Calculated properties

Q: What does rev-vdW-DF2 give for CH3O(a) → HCHO(a) + H(a) on the Pt(111) facet?
A: The C-H bond length in the transition state (breaking bond) is 1.55 Å, the TS imaginary mode frequency with a frozen slab (absolute value) is 609 1/cm, the net atomic Bader charges summed over the adsorbate in the transition state is -0.12 e and the ZPE correction to the forward barrier is -0.17 eV.

Task: estimate the rev-vdW-DF2 result for the CHCHCO* + O* → CCHCO* + OH* step on the (0001) surface of Ru.
Answer: C-H bond length in the transition state (breaking bond) 1.51 Å, H–O distance in the transition state, forming bond 1.27 Å, TS imaginary mode frequency with a frozen slab (absolute value) 1633 1/cm, net atomic Bader charges summed over the adsorbate in the transition state -1.65 e and ZPE correction to the forward barrier -0.15 eV